When the reaction Si-H* + BCl3 → Si-Cl* + BHCl2 on Si(100)-2×1:H, with a single H on every dimer atom (1.18 nm² cell) is calculated with ωB97M-V//r²SCAN+rVV10 (remark: r2SCAN+rVV10 missed its lab check on barriers), the activation barrier (from the adsorbed state) is 0.68 eV and the transition-state energy (relative to the separated reactants) is 0.36 eV.

When the etch step (*O)3Si(CF3) + HCl(g) → (*O)2SiCl(CF3) + *OH (HCl breaking the Si-O back bond) on α-cristobalite SiO2(101) slab terminated by 4.9 single Si–OH groups per nm² of surface (1.63 nm² cell) is calculated with HSE06-D3(BJ)//r²SCAN+rVV10 with a CCSD(T) cluster correction (remark: r2SCAN+rVV10 missed its lab check on barriers), the activation barrier (from the adsorbed state) is 1.84 eV, the transition-state energy (relative to the separated reactants) is 1.46 eV and the reverse barrier is 1.05 eV.